Rb4F3Br [Pmmm], on the lattice of Cs4F3Br; DFT-HSE06; calculated VBM–CBM gap 5.33 eV